Computed values

Crystal; Space group; Case; Functional; Remark; Result
β-silicon triboride; -; vacant boron site (Va_B), site 8h at 0 0.07 0.73, in the growth that favours it most; r2SCAN with HSE06 band edges; further charges may be stable; E_form (E_F at midgap) 3.00 eV
Li6NBr3; Ibca; nitrogen-on-bromine antisite (N_Br), site 8e at 0 0.25 0.14, in the growth that favours it most; r2SCAN with HSE06 band edges; further charges may be stable; E_form (E_F at midgap) 2.83 eV
CaY2S4; Pnma; Zr on Y's site, site 4c at 0.35 0.25 0.3, in the growth that favours it most; r2SCAN with HSE06 band edges; further charges may be stable; "charge-state +1 formation energy (E_F at the VB maximum) -1.69 eV; charge-state 0 formation energy (E_F at the VB maximum) 0.41 eV"
CdZnO2; Pna21; interstitial Cd; DD-RSH-CAM; further charges may be stable; "(+1/+2) defect level above the top of the valence band 2.39 eV; (+1/+2) defect level below the bottom of the conduction band 0.07 eV; (0/+1) defect level above the top of the valence band 2.44 eV; donor ionization energy (0/+1) 0.02 eV"
alpha-Ga2O3; R-3c; neutral Ga vacancy, Ga-rich; r²SCAN; -; "energy of formation with atoms fixed at their unrelaxed positions 10.96 eV; change in net magnetisation 1 μ_B"
Zr3GeO8; I-42m; (112) surface plane, 2 O termination above O, from the bulk band edges; HSE06; -; ionisation energy 9.07 eV
V0.5Ta0.5B2; P6/mmm; random alloy; r²SCAN; -; mean atomic volume 8.5 Å³ per atom
monoclinic Ga2S3; Cc; Cr on Ga's site, site 4a at 0.16 0.4 0.49; r2SCAN with HSE06 band edges; -; "(0/+1) defect level above the top of the valence band 0.63 eV; donor ionization energy (0/+1) 2.31 eV; acceptor ionization energy (−1/0) 1.65 eV; (−1/0) defect level below the bottom of the conduction band 1.30 eV; (−2/−1) defect level above the top of the valence band 2.82 eV; (−2/−1) defect level below the bottom of the conduction band 0.13 eV"
SrMgSn; Pnma; neutral vacant strontium site (Va_Sr), Sr-rich; r²SCAN; -; E_f 2.47 eV
Sr9Cu2Zn4O14; C2/m; strontium-on-zinc antisite (Sr_Zn), site 4i at 0.4 0 0.46, in the growth that favours it most; r2SCAN with HSE06 band edges; -; E_form (E_F at midgap) 1.49 eV
Ba3ZrRuO7; I4mm; (001) surface, ending in O over Ba and RuO2; r²SCAN; -; workfunction 1.65 eV
Pb3O(OH)2I2; C2/m; (100) surface, ending in I over Pb; r²SCAN; -; change in distance of the outermost I atoms from the slab midplane on relaxation -0.30 Å